Calculated properties

When WSBr4 (P-1) (on the lattice of WSCl4) is calculated with HSE06+D3(BJ), the theoretical band gap is 1.84 eV.